Compound & Theory & Remark & Result \\
\hline
TiCu2Al on diamond(110) & r2SCAN meta-GGA & - & interface energy 2.92 J/m² \\
Cu(001) coating on SrF2(111) (fluorite structure) & r2SCAN+rVV10 & - & interfacial distance 2.30 angstrom \\
Ni(111) coating on ThO2(110) (fluorite structure) & r2SCAN+rVV10 with HSE06 band edges & - & n-type SBH 3.08 eV \\
I-43m Pd16S7(110) on F-43m BP(110) & r2SCAN+rVV10 with HSE06 band edges & this method failed a lab check: a barrier's change between two metals on one substrate & n-type SBH 1.38 eV; p-type SBH 0.57 eV \\
2D heterostructure WTeSe/WTe2 & HSE06 with r2SCAN's spin-orbit shift & - & calculated energy gap of WTe2 1.139 eV; calculated energy gap of WTeSe 1.493 eV \\
Pm-3n Nb3Te(110)/Cmc2_1 Gd3GaO6(110) & r2SCAN+rVV10 & - & d_min (film–substrate) 2.03 angstrom; interface dipole Δ 1.52 eV \\
P-43n Ag3PO4(110)/F-43m SiC(110) & r2SCAN+rVV10 & - & work of separation W_sep 2.36 J/m²; d_min (film–substrate) 1.70 angstrom; interface dipole Δ -0.89 eV \\
TiZn3/In2AsP(001) Schottky junction & r2SCAN meta-GGA & - & interface energy 0.32 J/m² \\
amorphous Al2O3–InMn interface & r2SCAN meta-GGA & a learned potential made the glass & metal work function after separation from the dielectric 4.232 eV; work of separation W_sep without relaxation 0.425 J/m² \\
AuZn/CdS(0001) Schottky junction & r2SCAN with HSE06 band edges & this method failed its lab check & n-type SBH 0.26 eV; p-type SBH 1.91 eV \\
Mo(110) coating on KCl(110) (rock salt structure) & r2SCAN+rVV10 with HSE06 band edges & - & n-type SBH 1.97 eV \\
R-3m PdCoO2(01-12)/P6_3/mmc NiSb(10-11) & r2SCAN+rVV10 & - & work of separation W_sep 1.86 J/m²; d_min (film–substrate) 1.84 angstrom; contact potential V_c 0.51 eV \\
amorphous SiO2–Zr3Be interface & r2SCAN meta-GGA & a learned potential made the glass & metal gate effective work function 3.566 eV; metal work function after separation from the dielectric 3.348 eV; work of separation W_sep without relaxation 3.049 J/m² \\
MoSeTe on ZrS2 & r2SCAN+rVV10 & unreliable, as it has next to no gap & binding energy per unit area 16.19 meV/Å^2; interlayer distance 3.552 angstrom; interface dipole Δ -0.464 eV \\
YB12/AlN(10-10) Schottky junction & r2SCAN meta-GGA & - & interface energy 2.74 J/m² \\
amorphous Nb0.8Sn0.2O1.75N0.44/4H-SiC heterojunction & r2SCAN with hybrid band edges & a learned potential made the glass & valence band offset (VBO, barrier for holes from 4H-SiC into Nb0.8Sn0.2O1.75N0.44) 1.356 eV \\